Computed values

Si(100)-(2×1), with one OH and one H on each dimer, and every OH on the same side of the row, intact adsorbed Ti(OMe)4, coverage 0.85 per nm² by r2SCAN on r2SCAN+rVV10 geometries (remark: the surface is metastable, as it has a lower form; at best metastable, as a reacted form is lower) → shift of the vacuum level by the adsorbate (relative to the adsorbate-free surface) -0.28 eV
hydroxylated monoclinic ZrO2(-111), with 4.5 bridging OH per nm², adsorbed product of the step O-H* + AlMe2Cl → O-AlMeCl* + CH4, coverage 0.75 per nm² by r2SCAN on r2SCAN+rVV10 geometries (remark: the product may have lower forms) → shift of the vacuum level by the adsorbate (relative to the adsorbate-free surface) 0.40 eV
bare β-Si3N4(10-10), reacted SiH4 (split into SiH3 (on N) and H (on Si)), coverage 0.76 per nm² by r2SCAN on r2SCAN+rVV10 geometries (remark: other products may be lower) → shift of the vacuum level by the adsorbate (relative to the adsorbate-free surface) -0.34 eV
α-cristobalite SiO2(101) with 2.4 OSiMe3 and 2.4 OH per nm², intact adsorbed (3-aminopropyl)triethoxysilane, coverage 0.61 per nm² by r2SCAN on r2SCAN+rVV10 geometries (remark: one of several forms of this termination) → shift of the vacuum level by the adsorbate (relative to the adsorbate-free surface) -0.22 eV
H-covered Ge(100)-p(2×1) with all dimers doubly occupied (one H per dimer Ge), adsorbed product of the step Ge-H* + SiH3(NiPr2) → Ge-NiPr2* + SiH4, at a coverage of 0.78/nm² by r2SCAN on r2SCAN+rVV10 geometries (remark: the product may have lower forms) → shift of the vacuum level by the adsorbate (relative to the adsorbate-free surface) -0.32 eV
bare m-HfO2(001) surface, intact adsorbed H2S, at a coverage of 0.95/nm² by r2SCAN on r2SCAN+rVV10 geometries (remark: the surface is metastable, as it has a lower form; at best metastable, as a reacted form is lower) → shift of the vacuum level by the adsorbate (relative to the adsorbate-free surface) -0.32 eV
bare α-Al2O3 (1-102) substrate, reacted HBr (split into Br (on Al) and H (on O)), at a coverage of 0.82/nm² by r2SCAN on r2SCAN+rVV10 geometries (remark: other products may be lower) → shift of the vacuum level by the adsorbate (relative to the adsorbate-free surface) 0.54 eV
bare Si0.5Ge0.5(100) in the p(2×2) buckled-dimer reconstruction, intact adsorbed SiH2I2, at a coverage of 0.82/nm² by r2SCAN on r2SCAN+rVV10 geometries (remark: one random arrangement of the alloy; at best metastable, as a reacted form is lower) → shift of the vacuum level by the adsorbate (relative to the adsorbate-free surface) -0.51 eV
hydroxylated (0001) slab of wurtzite ZnO (bridging OH: 5.6 nm⁻²), adsorbed product of the step O-H* + Ta(NMe2)5 → O-Ta(NMe2)4* + HNMe2, at a coverage of 0.92/nm² by r2SCAN on r2SCAN+rVV10 geometries (remark: the slab has an unscreened polarization field; the product may have lower forms) → shift of the vacuum level by the adsorbate (relative to the adsorbate-free surface) 1.33 eV